DFT results

formula  space group  system  functional  result
ordered Hg0.6Zn0.4Se0.2Te0.8(010) surface  Imm2, no. 44  4.4 Å film  DFT-r2SCAN  surface energy 0.18 J m-2
Al3PAs2(100) surface  I-4m2, no. 119  7.9 Å film  TASK  calculated energy gap 1.98 eV
GaCu3Mg2  P63/mmc, no. 194  substitutional mercury on the gallium site, 1 in 6  DFT-r2SCAN  DOS within ~0.4 eV of E_F 0.278 states/eV per atom
Mg3LaAl8  P3  neutral Mg-on-Al antisite (site 1 of 4), 36-atom cell  HISS  DOS within ~0.4 eV of E_F 0.337 states/eV per atom
Ta11CdS24  P-62m  -  rVV10  DOS within ~0.4 eV of E_F 0.491 states/eV per atom
Pt2PdSrO6  Cmmm, no. 65  substitutional copper on the palladium site, 1 in 4  N12-SX  calculated width of the largest electronic gap close to E_F 1.769 eV; calculated ε(lowest unoccupied) − ε(highest occupied) 1.769 eV; total magnetization of the cell 0.997 μB; maximum spin magnetic moment on a single atom 0.701 μB
Ga3AlN3P  R3m  -  HISS  calculated width of the largest electronic gap close to E_F 1.440 eV; calculated ε(lowest unoccupied) − ε(highest occupied) 1.440 eV
ZnFeTa4(101) surface  P4/mcc, no. 124  7.8 Å film  HSE12  DOS within ~0.2 eV of E_F 0.562 states/eV per atom